We ran PBEsol on Co3NiBeB3 (space group Pm, monoclinic) and found that its heat of formation is -0.41 eV/atom. When AsSeS (space group I212121, orthorhombic) is calculated with r²SCAN, the theoretical bandgap is 1.81 eV.